Calculated properties

Calculations on SrPbHf2O6 (space group Fm-3m, #225) with SCAN yield an E_form of -3.28 eV per atom.
With r2SCAN, we obtain for orthorhombic LaInO3 (space group Pnma) (remark: doubtful: it includes the strain energy of another functional's geometry) an E_form of -2.84 eV per atom.